Simulation summary

Q: What does r2SCAN on HSE06 geometries give for substitutional calcium on the gallium site (CaGa) in α-GaN (charge 0, spin 1/2, about Cs symmetry, nucleus: Ca with 4 N at 2.20 to 2.26 Å, part of the defect, 2.26 Å from the atom with the most spin) (remark: the isotropic part lacks core polarization)?
A: The ⁴³Ca Fermi contact coupling is -1.02 MHz and the anisotropic ⁴³Ca hyperfine constant b (A∥ = a + 2b) is -6.21 MHz.